Calculated properties

PBEsol run on Zr₂MoB₆ [P6/mmm] finished: density of states within about 0.4 eV of the Fermi energy = 0.368 states/eV per atom
PBEsol run on AlB2-type manganese diboride, S replacing B, 1 out of 16 finished: density of states within about 0.4 eV of the Fermi energy = 0.432 states/eV per atom, net spin magnetisation per cell = 0.004 Bohr magnetons, largest on-site spin moment = 1.968 Bohr magnetons